Simulation summary

r²SCAN+rVV10 run on Al7Te10 (R32) finished: compression modulus = 24 GPa
PBEsol+DMFT at 600 K with a fixed double counting run on Pd2V (Immm), double counting: fixed, kelvin: 600 finished: minimum of the magnetic-ion character at the VBM and at the CBM (DMFT, 0 if gapless or if the gap is set by a wide band) = 0.00 %
PBEsol+DMFT at 600 K with a fixed double counting run on ScTi3Co3Pd9 (P-3m1), double counting: fixed, bands: pbesol, kelvin: 600 finished: minimum of the magnetic-ion character at the VBM and at the CBM (DMFT, 0 if gapless or if the gap is set by a wide band) = 0.00 %
r²SCAN+rVV10 run on Fe7Nb4Si (P-3m1) finished: atomic volume = 13.4 A^3/atom
r²SCAN run on Y2Si5 (Cmcm), no spin finished: calculated VBM–CBM gap = 0.00 eV
diffusion Monte Carlo on cohesion (with LDA's fixed nodes) run on ordered Sr0.8Ca0.2O (I4/m) finished: diffusion Monte Carlo cohesive energy = 5.27 eV/atom
HSE run on ordered Cs2Te0.25Se0.75 (Pm-3m) finished: calculated smallest valence-to-conduction band separation at the same k-point = 2.59 eV
r²SCAN run on OsTa2C (P6_3/mmc), (20-21)-oriented surface finished: surface formation energy = 2.52 J m-2